| Formula | Symmetry | Functional | E_f [eV/atom] |
|---|---|---|---|
| ordered Ba₀.₆Sr₀.₄TiO₃ | C2/m, #12 | optB88-vdW | -3.45 |